DFT results

compound & space group & functional & remark & mixing energy relative to YGa and YAu in the Cmcm structure [meV/atom] \\
\hline
Y2GaAu & Amm2 & SCAN+rVV10 & doubtful: the cell and its end members may not have kept one structure & 10.90 \\